Simulation summary

Q: What does DFT-PBEsol give for LiAgAl2Sn2Se8 in Imm2?
A: The energy of mixing from AgAlSnSe4 and LiAlSnSe4 in the Imma structure is -1.006 meV/atom.